Formula	Symmetry	System	Functional	Remark	Energy of substitution [eV]
ThNiAl	P31m	Ge substituting for Al, 1 in 9	r2SCAN-L	doubtful: it includes the strain energy of another functional's geometry	-0.10
tetragonal Ir8In	I4/mmm, No. 139	Cu_Ir (next to 2 In and 10 Ir), substituted fraction x = 1/24	DFT (r2SCAN)	-	0.01
monoclinic ScAs3S6	P21/m, No. 11	Si_As (site 3 of 3), substituted fraction x = 1/12	MACE-MPA-0 (machine-learned potential)	doubtful: it includes the strain energy of another functional's geometry	-0.32
rhombohedral Na3GaF6	R-3, No. 148	Zn_Ga, substituted fraction x = 1/4	PET-OMat-S (machine-learned potential)	-	3.41
rock salt ScSe	-	Nb_Sc, substituted fraction x = 1/16	r2SCAN+SOC	doubtful	2.70
tetragonal ScFe12	I4/mmm, No. 139	Cr_Fe (site 3 of 3), substituted fraction x = 1/24	DFT (r2SCAN)	doubtful: it includes the strain energy of another functional's geometry	0.09
orthorhombic SrCu2GeSe4	Ama2, No. 40	Ga_Ge, substituted fraction x = 1/4	hybrid DFT (HSE06)	-	-0.11
monoclinic K2HTiF7	P21/m, No. 11	vanadium-for-Ti substitution, substituted fraction x = 1/4	DFT (r2SCAN)	-	2.69
PdIn	Pm-3m	As substituting for In, 1 in 16	hybrid DFT (HSE06)	doubtful	0.98
triclinic LiMnPO5	P-1, No. 2	N_P, substituted fraction x = 1/4	r2SCAN+rVV10	-	10.03
monoclinic Ag4CdGe2S7	Cc, No. 9	Pb_Ge (site 2 of 2), substituted fraction x = 1/4	DFT (PBEsol)	-	1.02
LaAuS2	Pbcm	Y substituting for La, 1 in 8	hybrid DFT (HSE06)	-	0.61
orthorhombic Ta3Ir5	Cmmm, No. 65	Ag_Ir (site 1 of 3), substituted fraction x = 1/20	DFT (PBEsol)	-	1.84
triclinic ordered InP0.75Sb0.25	P1, No. 1	Pb_In (site 1 of 8), substituted fraction x = 1/16	DFT (PBEsol)	-	1.17
orthorhombic AgAlO2	-	B_Al, substituted fraction x = 1/8	DFT (r2SCAN)	doubtful	2.18
orthorhombic PtPd2Al	Fmmm, No. 69	Pb_Al, substituted fraction x = 1/8	r2SCAN+rVV10	doubtful: it includes the strain energy of another functional's geometry	2.04
tetragonal ZrCuGe	I4/mmm, No. 139	Si_Ge, substituted fraction x = 1/10	hybrid DFT (HSE06)	-	-0.12
trigonal HfTiN	P3m1, No. 156	C_N, substituted fraction x = 1/9	DFT (PBEsol)	-	2.03
monoclinic ordered Sn0.4Ge0.6S0.2Se0.8	Cm, No. 8	Tl_Sn (next to 6 Se), substituted fraction x = 1/6	BEEF-vdW	doubtful: it includes the strain energy of another functional's geometry	0.40
chalcopyrite ZnSnAs2	-	Ga_Sn, substituted fraction x = 1/8	DFT (PBEsol)	-	-0.07
hexagonal Mg4IrPtAl2	P-6m2, No. 187	Zn_Pt, substituted fraction x = 1/4	OFR2	doubtful: it includes the strain energy of another functional's geometry	2.20
rhombohedral In2GaAs3	R3, No. 146	Al_Ga (site 1 of 2), substituted fraction x = 1/4	DFT-LDA	doubtful: it includes the strain energy of another functional's geometry	-0.37
trigonal Sc2C	P-3m1, No. 164	Sb_Sc, substituted fraction x = 1/18	DFT (PBEsol)	-	1.49
gamma-MoC	P-6m2	Mg substituting for Mo, 1 in 18	SCAN+rVV10	doubtful: it includes the strain energy of another functional's geometry	3.50